Computed values

Calculations on Mg2Si (Fm-3m) (+1% uniaxial strain along [111]) with DFT-r2SCAN yield a lowest optical phonon at the zone centre (negative if imaginary) of 262.2 cm⁻¹.
Calculations on GaRh2V (Fm-3m) with PET-OMat-S (machine-learned potential) yield a lowest optical phonon at the zone centre (negative if imaginary) of 119.4 cm⁻¹.
Calculations on Ti2N (R-3m) with DFT-PBEsol yield a lowest optical phonon at the zone centre (negative if imaginary) of 231.9 cm⁻¹.
Calculations on ordered Sr2Si0.5Ge0.5O4 (F222) (+0.75% shear strain between [100] and [001]) with PET-OMat-S (machine-learned potential) yield a lowest optical phonon at the zone centre (negative if imaginary) of 73.76 cm⁻¹.